First-principles data

Task: estimate the r2SCAN+rVV10 result for aniline adsorbed on H-covered Co(0001) (1 ML, fcc sites) (slab cell with a surface area of 0.84 nm²).
Answer: minimum C(molecule)–Co(surface) distance 3.57 Å and net molecular charge in the adsorbed state (Bader partitioning) 0.07 e